Computed values

Al(CH3)I adsorbed on Mo(110)
functional: RPBE//rev-vdW-DF2
remark: the same calculation in rev-vdW-DF2 missed its lab check; an adsorbate has partly split; a pose with a barely broken bond is lower; some starts fell apart, so it may be short-lived
formation energy relative to Al(s), CH4(g), HI(g) and H2(g): -2.11 eV

the gas-phase reaction Fe(dmp)3 → Fe(dmp)2 + dmp, dmp: 3-dimethylaminopropyl
functional: a collision-limit estimate on ωB97M-V//PBE0-D3(BJ)
remark: not checked against measurements; a ground state's spin is unsure
log10 of an upper bound on the high-pressure rate constant in s⁻¹ at 200 °C: 7.1
log10 of an upper bound on the high-pressure rate constant in s⁻¹ at 300 °C: 9.7
log10 of an upper bound on the high-pressure rate constant in s⁻¹ at 400 °C: 11.6

a shorted capacitor of polar (Pca21) Hf0.5Zr0.5O2 (111) between Ru(0001) electrodes, 6 cation planes thick, ordered alloy, hcp Ru strained to fit the film, abrupt single-domain model, polarization counted from cubic fluorite, with 1 O removed for each outermost cation at its top interface, polarized toward the top interface
functional: LDA on r²SCAN+rVV10 geometries
remark: not checked against measurements
Δ(E_CBM − EF) at the top interface relative to the stoichiometric termination: -0.51 eV

BN (F-43m), Ge_N at the (111) CTB, a rotation twin, charge -1
functional: PBEsol on r²SCAN geometries
remark: not checked against measurements
dopant segregation energy at the site closest to the fault plane, taken from the side of the polar fault with the lower dopant energy, negative values meaning segregation is favored: -0.164 eV